beta-trisilicon tetranitride, (0001) slab, 5.9 Å thick layer / DFT-PBEsol / VBM depth below vacuum 6.21 eV
Ga2AlN3 (space group P3m1), (11-20) slab, 7.9 Å thick layer / DFT-PBEsol / VBM depth below vacuum 5.67 eV
Sn2GeSe6 (space group P-31m), 2D sheet, 2 ML / DFT (LDA) / VBM depth below vacuum 6.01 eV
indium monobromide (InBr) (space group Cmcm), 2D sheet, 1L nanosheet / SCAN / VBM depth below vacuum 5.35 eV
MgZnSe2, (11-20)-oriented slab, film thickness ~8 Å, {110}-oriented with respect to the parent cubic axes, O in place of the outermost Se / DFT-PBEsol / VBM depth below vacuum 5.43 eV
Ga2AlPSb2 (space group P3m1), (11-20) slab, 4.2 Å thick layer / DFT-PBE / VBM depth below vacuum 5.04 eV
Pb2SSe (space group R-3m), (11-20) slab, 8.5 Å thick layer / DFT-HSE06 / VBM depth below vacuum 5.02 eV
wurtzite indium(III) nitride (space group P63mc), (11-20) slab, 5.4 Å thick layer / DFT-PBE / VBM depth below vacuum 5.18 eV
In2GaAlP4 (space group P3m1), (11-20) slab, 4.0 Å thick layer / DFT-PBE / VBM depth below vacuum 5.73 eV
Cd2SnO4 (space group Pbam), (010) surface, 14.9 Å film / HSE06@PBE / VBM depth below vacuum 7.12 eV
ScZnInO4 (space group R3m), (11-20) surface, 6.8 Å film / DFT-PBE / VBM depth below vacuum 5.21 eV
InTe (space group P63/mmc), sheet, 3 layers / TPSS / VBM depth below vacuum 4.92 eV
wurtzite MgTe (space group P63mc), (10-10) surface, 16.0 Å film / PBE+D3(BJ) / VBM depth below vacuum 5.82 eV
LiLaBi2 (space group P4/nmm), (100) surface, 4.5 Å film / DFT-PBEsol / VBM depth below vacuum 3.88 eV
HfZrO4, (010) film, about 10 Å thick (on the ordered crystal's own axes) / rSCAN / VBM depth below vacuum 7.44 eV
In3P2As (space group I-4m2), (1 0 0) slab, 6.3 Å thick layer / HSE06@PBE / VBM depth below vacuum 5.42 eV
diamond cubic Si (space group Fd-3m), (001) surface, 12.3 Å film, hydrogen-capped / SCAN / VBM depth below vacuum 5.22 eV
2H-indium(III) arsenide, (10-10) slab, 11.2 Å thick layer / r²SCAN+rVV10 / VBM depth below vacuum 5.12 eV; vs measured: InAs (F-43m): ionisation energy 5.42 eV
chalcopyrite CuGaSe2 (space group I-42d), (110) surface, 6.0 Å film / DFT-PBE / VBM depth below vacuum 5.33 eV
Si2CGe (space group Pmn21), (110) surface, 12.7 Å film / DFT-r2SCAN / VBM depth below vacuum 4.79 eV
2H-zinc(II) selenide, (11-20) slab, 4.0 Å thick layer / HSE06@PBE / VBM depth below vacuum 6.71 eV; vs measured: ZnSe (F-43m): ionisation energy 6.76 eV
In2BPSb2 (space group P3m1), (11-20) slab, 8.4 Å thick layer / DFT-PBEsol / VBM depth below vacuum 4.60 eV
SrCaPCl (space group P4/mmm), (1 1 0) slab, 9.1 Å thick layer / revPBE+D3(BJ) / VBM depth below vacuum 3.30 eV
Na2ReI6 (space group R-3), 2D sheet, 2 ML / rev-vdW-DF2 / VBM depth below vacuum 6.02 eV